tetragonal Sr₂InBi₄ [I4/mmm] by r2SCAN+rVV10 => formation energy per atom -0.6 eV atom⁻¹
Ni2Pd3Cu3 [Immm] by r2SCAN => Ni–Cu nearest-neighbor distance 2.52 Å, Ni–Pd nearest-neighbor distance 2.52 Å, Pd–Cu nearest-neighbor distance 2.60 Å